Computed values

With r²SCAN, we obtain for Au₂Zn₂Ga (space group Pmmn) an electrons per atom (filled shells, Ga 4p) of 2.7 and a band centre from the Fermi level (filled shells, Ga 4p) of -3.84 eV.
Calculations on Cu3Nb14S24 (space group P1) with r²SCAN yield a formation energy of -1.23 eV per atom.
With r²SCAN, we obtain for LiCmCl₄ (space group I4₁/a) a mean Bader charge (Li) of 0.91 e, a mean Bader charge (Cm) of 2.11 e and a mean Bader charge (Cl) of -0.75 e.
Calculations on RbPbCrF6 (space group P3) with r²SCAN+U yield a mean spins with what they induce (Cr) of 3 μB.